| formula | system | method | remark | ΔEB(In 1s, initial state) with respect to the pristine-film In average [eV] | defect-induced initial-state shift in the In 1s binding energy of the same atom [eV] |
|---|---|---|---|---|---|
| amorphous In-Zn-O with In:Zn = 1:2 | In atom (bonded to 5 O; to 4 O without the defect; 2.98 Å from the defect) at an O vacancy holding one H (charge +1; as H on metal; the missing O was bonded to 1 In and 3 Zn; nearest metals Zn at 1.9 Å, Zn at 1.9 Å, In at 2.4 Å, Zn at 2.8 Å and In at 3.0 Å) | DFT (r2SCAN) | not checked against measurements; a learned potential made the glass; includes a lasting rearrangement of the glass; without the cell's charged background, about 0.2 eV higher per unit of positive charge; with the core hole its sign may differ | 0.02 | -0.13 |
| amorphous In-Ga-O with In:Ga = 2:1 | In atom (bonded to 5 O; to 6 O without the defect; 3.99 Å from the defect) at an O vacancy (charge +2; the missing O was bonded to 2 In and 2 Ga; nearest metals In at 2.1 Å, Ga at 2.2 Å, In at 2.2 Å, Ga at 2.5 Å and Ga at 3.7 Å) | DFT (r2SCAN) | not checked against measurements; a learned potential made the glass; without the cell's charged background, about 0.2 eV higher per unit of positive charge; with the core hole its sign may differ | 0.53 | -0.01 |
| amorphous In-Zn-O with In:Zn = 1:1 | In atom (bonded to 4 O; to 5 O without the defect; 2.40 Å from the defect) at an O vacancy holding one H (charge -1; as H on metal; the missing O was bonded to 1 In and 2 Zn; nearest metals Zn at 1.8 Å, In at 2.4 Å, Zn at 2.4 Å, In at 3.4 Å and Zn at 3.7 Å) | DFT (r2SCAN) | not checked against measurements; a learned potential made the glass; it may ionize in a larger cell; metals trap two of the electrons, and in HSE06 such forms are almost never as stable as charge +1; without the cell's charged background, about 0.2 eV higher per unit of positive charge; with the core hole its sign may differ | 0.11 | 0.26 |
| amorphous In-Ga-Zn-O (In:Ga:Zn = 3:2:1) | In atom (neighbours O at 2.07, 2.12, 2.23, 2.39 and 2.39 Å; H at 1.77 Å; nearest metal In at 3.12 Å; 1.77 Å from the defect) at an O vacancy holding two H (charge 0; as two H on metals; the missing O was bonded to 3 In and 1 Ga; nearest metals In at 2.1 Å, Ga at 2.2 Å, In at 2.4 Å, In at 2.4 Å and Ga at 3.7 Å) | DFT (r2SCAN) | not checked against measurements; a learned potential made the glass; with the core hole its sign may differ | -0.03 | 0.02 |